DFT results

RPBE on r2SCAN geometries gives the point defect W_Co in CoSi2 [Fm-3m, No. 225] (rich limits from the elemental reference phases or the onset of spontaneous vacancy formation, neglecting secondary compound phases) (remark: not checked against measurements) a solution energy (Co-rich, W from bulk W) of 3.11 eV and a solution energy (Si-rich, W from bulk W) of 1.87 eV. r²SCAN gives an O atom (bonded to 2 In and 2 Ga; 3.09 Å from the defect) at an O vacancy holding two H (charge 0; as two H on metals; the missing O was bonded to 1 In, 1 Ga and 2 Zn; nearest metals Zn at 1.7 Å, Ga at 1.9 Å, Zn at 2.3 Å, In at 2.4 Å and Zn at 3.5 Å) in amorphous mixed oxide of indium, gallium and zinc in the atomic proportions 1:3:2 (remark: such values missed their lab check; a learned potential made the glass) a quadrupole coupling C_Q of ¹⁷O of 1.51 MHz and a field-gradient asymmetry η of 0.51. r²SCAN predicts that an O atom (bonded to 2 In and 2 Zn; 3.16 Å from the defect) at an O vacancy (charge +2; the missing O was bonded to 1 In and 3 Zn; nearest metals Zn at 2.0 Å, Zn at 2.0 Å, Zn at 2.3 Å, In at 2.7 Å and In at 3.3 Å) in a-In-Zn-O (cation ratio In:Zn = 2:1) (remark: such values missed their lab check; a learned potential made the glass) has a quadrupole coupling C_Q of ¹⁷O of 0.90 MHz and a field-gradient asymmetry η of 0.61. PBEsol ΔSCF on r2SCAN+rVV10 geometries predicts that a C atom (bonded to H and 2 C; one of 3 alike) of intact adsorbed RuCp2 on clean AlN(10-10) surface (adsorption density 1.08 nm⁻²) (remark: not checked against measurements; partly dissociated, with a bond stretched by over 18%) has a core-level C 1s binding-energy shift (relative to C bonded to H, 2 C and Ru in gaseous RuCp2) of -0.53 eV.